1. LiH(100) (Fm-3m)/Au2O3(110) (Fdd2) interface: r2SCAN+rVV10 shortest interfacial contact distance 0.99 Å, interfacial dipole -3.16 eV